DFT results

A (10-10)-oriented surface of rhombohedral K5LiSb2 [R-3m] (slab thickness = 8.6 Å) was studied in DFT (PBEsol), where its surface energy equals 0.3 J/m².
monoclinic Sc2IrCuAl4 [Pm] was studied in rMS-RPBEl, where its density of states within about 0.4 eV of the Fermi level equals 0.418 states/eV per atom.
Within DFT (PBEsol), HfZr2Zn3 [P4/mmm] is found to have a lowest optical phonon at the zone centre (negative if imaginary) of 87.07 cm⁻¹.
Within DFT (PBEsol), the (100) surface of CuIn2AsS2 [I-4m2] (4.1 Å film) is found to have a calculated band gap of 0.8 eV.
A substitutional germanium impurity at the arsenic site (site 4 of 7) in trigonal In6Al2As7Sb [P3m1] (doped with 14.3% germanium) was studied in HSE06 hybrid DFT, where its calculated gap between filled and empty levels equals 0.000 eV.
Within HSEsol, ZrAg2 [I4/mmm] is found to have a density of states within about 0.2 eV of the Fermi level of 0.296 states/eV per atom and a mean Fermi velocity of 2.924 10⁵ m/s.
A sheet of RhSbSe4 [C2/m] (3 layers) was studied in rVV10, where its electron affinity equals 5.2 eV.
A substitutional aluminum impurity at the cobalt site in monoclinic CaCoGa4 [P2_1/m] (1 out of 4) was studied in HSE06 hybrid DFT, where its substitution energy equals -0.1 eV.